DFT results

Q: What does r2SCAN meta-GGA give for the (001) surface plane of Fe2MnAl (space group I4/mmm)?
A: The surface energy γ is 2.26 J m-2.